According to transition-state theory on optB88-vdW//r2SCAN+rVV10 (no better than guessing on published processes), the initial uptake of tricarbonyl(trimethylenemethane)ruthenium after the inhibitor methanethiol (100 Pa; a full layer wherever it stays) on TiN(100) (bare) vs. a-Si$_3$N$_4$ (NH$_2$: 4.3 nm⁻², NH: 4.3 nm⁻²) (precursor at 10 Pa) (remark: r2SCAN+rVV10 missed its lab check on sticking probabilities; first steps on ideal surfaces, not a film's selectivity; one patch of a glass that a learned potential made; the limits are for a further step that takes 1 s or no time; the slab has a lower form; this approach missed its lab check on selectivity; uptake on TiN(100) is rough) has a lower limit of the base-10 logarithm of the rate of uptake on TiN(100) relative to that on Si$_3$N$_4$ at 150 °C of -14.9, a lower limit of the base-10 logarithm of the rate of uptake on TiN(100) relative to that on Si$_3$N$_4$ at 250 °C of -12.4, a lower limit of the base-10 logarithm of the rate of uptake on TiN(100) relative to that on Si$_3$N$_4$ at 350 °C of -10.7, an upper estimate of the log10 relative uptake rate, TiN (100) versus Si$_3$N$_4$, at 150 °C of -7.1, an upper estimate of the log10 relative uptake rate, TiN (100) versus Si$_3$N$_4$, at 250 °C of -4.7 and an upper estimate of the log10 relative uptake rate, TiN (100) versus Si$_3$N$_4$, at 350 °C of -4.3.